Within GGA-PBE, the tetragonal GeAlAsSe (1 1 0) surface (P4/mmm) (5.5-Å-thick slab) is found to have a specific surface energy of 0.16 J m-2.
Within rSCAN, the orthorhombic ordered Ta₀.₅Nb₀.₅P (1 0 0) surface (Imm2) (10.0-Å-thick slab) (remark: doubtful: it includes the strain energy of another functional's geometry) is found to have a specific surface energy of 2.86 J m-2.
The (100) surface of MnP-type CrP (Pnma) (10.6 Å film) was studied in GGA-PBEsol (remark: doubtful), where its specific surface energy equals 2.91 J m-2.
Within r²SCAN, the orthorhombic Ti₃MoN₂ (1 0 0) surface (Imm2) (8.3-Å-thick slab) is found to have a specific surface energy of 1.98 J m-2.
the trigonal PbGeCSi (112̄0) surface (P3m1) (7.6-Å-thick slab) was studied in GGA-PBEsol, where its specific surface energy equals 0.81 J m-2.
the orthorhombic In₂AlAs₂Sb (0 1 0) surface (Imm2) (4.3-Å-thick slab) was studied in PBE+D3 (remark: doubtful: it includes the strain energy of another functional's geometry), where its specific surface energy equals 0.59 J m-2.
the tetragonal Co₂NiSi₆ (1 0 0) surface (I4/mmm) (3.8-Å-thick slab) was studied in r²SCAN, where its specific surface energy equals 1.72 J m-2.
the Cs₂SnI₆ double perovskite (1 1 1) surface (6.7-Å-thick slab) was studied in PBE+D3 (remark: doubtful: it includes the strain energy of another functional's geometry), where its specific surface energy equals 0.16 J m-2.
Within PET-OMat-S (machine-learned potential), the (10-10) surface of Mo2Ni3P (P63/mmc) (4.1 Å film) is found to have a specific surface energy of 2.35 J m-2.
Within GGA-PBE, the (010) surface of SrSnS3 (Pnma) (7.7 Å film) (remark: doubtful: it includes the strain energy of another functional's geometry) is found to have a specific surface energy of 0.44 J m-2.
Within PET-OMat-S (machine-learned potential), the monoclinic ordered MnSi₀.₅Ge₀.₅ (1 0 0) surface (P2₁) (4.6-Å-thick slab) is found to have a specific surface energy of 1.43 J m-2.
Within GGA-PBEsol, the beta-Sn₃N₄ (0001) surface (3.4-Å-thick slab) is found to have a specific surface energy of 0.90 J m-2.
the orthorhombic TiGeSi (0 1 0) surface (Fdd2) (6.5-Å-thick slab) was studied in rev-vdW-DF2 (remark: doubtful: it includes the strain energy of another functional's geometry), where its specific surface energy equals 1.90 J m-2.
The (100) surface of HgLiTe (Pnma) (11.8 Å film) was studied in GGA-PBE (remark: doubtful: the cells may differ in a second way, such as a distortion that only some of them made, so their differences needn't come from the stated change), where its specific surface energy equals 0.36 J m-2.
Measurements on ZrC (Fm-3m) find a mean surface energy of 0.9 J/m². Within LDA, the rock-salt ZrC (0 0 1) surface (7.1-Å-thick slab) (remark: doubtful: it includes the strain energy of another functional's geometry) is found to have a specific surface energy of 1.99 J m-2.
Within GGA-PBEsol, the (11-20) surface of Zn2SeTe (P3m1) (4.1 Å film) is found to have a specific surface energy of 0.26 J m-2.
the orthorhombic Fe₂Co (0 0 1) surface (Fmmm) (12.1-Å-thick slab) was studied in MEAM (force field), where its specific surface energy equals 2.41 J m-2.
the half-Heusler TiPtGe (1 1 0) surface (F4̄3m) (8.4-Å-thick slab) was studied in GGA-PBE (remark: doubtful: it includes the strain energy of another functional's geometry), where its specific surface energy equals 1.92 J m-2.
Within GGA-PBE, the cubic Ba₂YTaO₆ (1 1 0) surface (9.0-Å-thick slab) is found to have a specific surface energy of 1.25 J m-2.
Within PW91, the trigonal Cd₂HgS₂Te (112̄0) surface (P3m1) (6.4-Å-thick slab) (remark: doubtful: it includes the strain energy of another functional's geometry) is found to have a specific surface energy of 0.22 J m-2.
the orthorhombic ZrGa₂ (0 1 0) surface (Cmmm) (19.5-Å-thick slab) was studied in vdW-DF-C09 (remark: doubtful: it includes the strain energy of another functional's geometry), where its specific surface energy equals 1.57 J m-2.
the monoclinic NbW₃Ti₂C₆ (0 1 0) surface (C2/m) (9.2-Å-thick slab) was studied in GGA-PBE (remark: doubtful: it includes the strain energy of another functional's geometry), where its specific surface energy equals 2.82 J m-2.
Within GGA-PBE, the monoclinic Ni₃Sn₄ (0 0 1) surface (C2/m) (15.3-Å-thick slab) is found to have a specific surface energy of 0.85 J m-2.
Within GGA-PBEsol, the monoclinic BeCd₄Se₂Te₃ (0 1 0) surface (Cm) (6.5-Å-thick slab) is found to have a specific surface energy of 0.32 J m-2.
Within WC, the tetragonal rutile VO₂ (0 0 1) surface (5.4-Å-thick slab) is found to have a specific surface energy of 1.32 J m-2.
The (0001) surface of trigonal Te (P3221) (13.9 Å film) was studied in MACE-MPA-0 (machine-learned potential) (remark: doubtful), where its specific surface energy equals 0.27 J m-2.
Within RPBE, the (111) surface of fluorite-type CoSi2 (Fm-3m) (15.3 Å film) (remark: doubtful: it includes the strain energy of another functional's geometry) is found to have a specific surface energy of 1.29 J m-2.
Within GGA-PBEsol, the CaF2-type NiSi₂ (1 1 1) surface (12.4-Å-thick slab) is found to have a specific surface energy of 1.20 J m-2.
Within GGA-PBE, the FeSi-type RhSi (0 0 1) surface (9.4-Å-thick slab) is found to have a specific surface energy of 1.37 J m-2.
the monoclinic NbVO₅ (0 1 0) surface (Cm) (9.3-Å-thick slab) was studied in RPBE (remark: doubtful: it includes the strain energy of another functional's geometry), where its specific surface energy equals 0.42 J m-2.
the rhombohedral YCoO₃ (112̄0) surface (R3̄c) (8.0-Å-thick slab) was studied in PET-OMAD-S (machine-learned potential), where its specific surface energy equals 1.27 J m-2.
Within r²SCAN+SOC, the (100) surface of TiW (Cmmm) (4.7 Å film) (remark: doubtful: it includes the strain energy of another functional's geometry) is found to have a specific surface energy of 2.82 J m-2.